Simulation summary

| compound | space group | functional | remark | ΔE<sub>mix</sub> vs. I-42m Hg<sub>2</sub>SeTe and I-42m Zn<sub>2</sub>SeTe [meV atom⁻¹] |
|---|---|---|---|---|
| Zn3HgSe2Te2 | Cm | hybrid DFT (HSE06) | doubtful: it includes the strain energy of another functional's geometry | 8.209 |